Formula & Symmetry & Theory & Result \\
\hline
CrNi₁₂In₃ & P4/mmm & DFT (r2SCAN) & PDOS(E_F) of chromium 3d orbitals per eV per atom of Cr 0.91; PDOS(E_F) of nickel 3d orbitals per eV per atom of Ni 0.91; PDOS(E_F) of indium 5s orbitals per eV per atom of In 0.064; PDOS(E_F) of indium 5p orbitals per eV per atom of In 0.13 \\
Cs2AgI5 & Fmmm & r2SCAN+rVV10 & distance to the convex hull 38 meV per atom; cohesive energy (E_coh) 2.46 eV atom⁻¹; crystallographic density D_x 4.58 g/cc; ΔE_f with SOC -0.950 eV atom⁻¹ \\